1. substitutional Cl on the O site in amorphous Ga-Zn-O (Ga:Zn = 2:1), at an O site originally bonded to Ga at 1.82 Å, Ga at 1.84 Å, Zn at 1.95 Å: DD-PBE0 (remark: a learned potential made the glass; not checked against measurements; one site in one model) reaction energy ΔE for V_O (charge 0) + ½Cl₂ → filled site (charge +1) with E_F at the conduction band minimum (negative if favourable) -0.76 eV, reaction energy ΔE for V_O (charge +2) + ½Cl₂ → filled site (charge +1) with E_F at the conduction band minimum (negative if favourable) -2.93 eV